We ran r²SCAN+rVV10 on RbAlN$_{4}$H$_{8}$ (space group P4/n) and found that its N–H nearest-neighbor distance is 1.01 angstrom, its Al–N nearest-neighbor distance is 1.85 angstrom and its Rb–N nearest-neighbor distance is 3.14 angstrom.
When Ga$_{3}$AuPd$_{4}$Sr$_{2}$ (space group P$\bar{4}$m2) is calculated with r²SCAN, the E$_{form}$ is -0.7 eV atom⁻¹.
We ran r²SCAN+rVV10 on ordered In$_{2.5}$Ga$_{0.5}$Bi (space group Pbam) and found that its energy width ΔE of the hyperbolic window is 0.00 eV and its interband ε$_{2}$ averaged over 800–2500 nm is 94.
When ZnPt$_{2}$V (space group I4/mmm) is calculated with r²SCAN, the net magnetization is 0.0 μ_B/atom.